Computed values

crystal; case; method; remark; thermodynamic threshold energy at 0 K [eV]
SiH3⁻ + SiH3SiH fragmentation channel in DEA to gaseous SiH(SiH3)2; -; CCSD(T)//ωB97X-D3(BJ); not checked against measurements; 1.16
the gas-phase dissociative ionization e⁻ + CH2NHMe → CH3NHCH⁺ + H + 2 e⁻; parent molecule: methylaminomethyl radical; r²SCAN-D4//ωB97X-D3(BJ); not checked against measurements; 10.78
gas-phase dissociative ionization e⁻ + Se(vinyl)Cl → Se(vinyl) + Cl⁺ + 2 e⁻; -; CCSD(T)//ωB97X-D3(BJ); not checked against measurements; 15.41
H-loss channel forming SnH(SiH3)⁻ in DEA to gaseous SnH2(SiH3); -; PBE0-D3(BJ)//ωB97X-D3(BJ); not checked against measurements; 0.50
appearance of Br⁺ from gaseous SiHF2Br under electron impact (co-products: SiHF2 + 2 e⁻); -; CCSD(T)//ωB97X-D3(BJ); not checked against measurements; 15.89
Pt⁻ + H channel of DEA to gaseous PtH; -; B2GP-PLYP-D3(BJ)//ωB97X-D3(BJ); not checked against measurements; 1.40
reaction BHCl(g) + e⁻ → BCl⁺(g) + H⁻(g) + e⁻; -; B2GP-PLYP-D3(BJ)//ωB97X-D3(BJ); not checked against measurements; 12.00
gas-phase dissociative electron attachment e⁻ + WO2Me → W(O)Me + O⁻; -; ωB97M-V//ωB97X-D3(BJ); not checked against measurements; 5.85
gas-phase dissociative ionization e⁻ + GeMe(CF3) → GeMe + CF3⁺ + 2 e⁻; -; PBE0-D3(BJ)//ωB97X-D3(BJ); not checked against measurements; 11.73
dissociative electron attachment to gas-phase SnCl2Br yielding Br⁻ and SnCl2; -; r²SCAN-D4//ωB97X-D3(BJ); not checked against measurements; -1.78
CO⁺ + Mo(N2) + 2e⁻ fragmentation channel of gas-phase Mo(CO)(N2) under electron impact; -; B2GP-PLYP-D3(BJ)//ωB97X-D3(BJ); "not checked against measurements; a ground state's spin is unsure; a ligand is only loosely held, with no true bond"; 15.28
gas-phase dissociative electron attachment e⁻ + EtNH2 → C2H5 + NH2⁻; parent molecule: ethylamine; ωB97M-V//ωB97X-D3(BJ); not checked against measurements; 2.92
gas-phase dissociative ionization e⁻ + SiH(NHMe) → Si(NHMe) + H⁺ + 2 e⁻; -; PBE0-D3(BJ)//ωB97X-D3(BJ); not checked against measurements; 16.69
the gas-phase dissociative electron attachment e⁻ + ZrH2 → ZrH + H⁻; -; CCSD(T)//ωB97X-D3(BJ); "not checked against measurements; a ground state's spin is unsure"; 2.35
gas-phase dissociative electron attachment e⁻ + Rh(dmae)2 → Rh(dmae)⁻ + dmae; dmae: 2-dimethylaminoethoxo; PBE0-D3(BJ)//ωB97X-D3(BJ); "not checked against measurements; a ground state's spin is unsure"; 4.16
Cl-loss channel forming BCl2(PH3)⁻ in DEA to gaseous BCl3(PH3); -; PBE0-D3(BJ)//ωB97X-D3(BJ); not checked against measurements; 3.47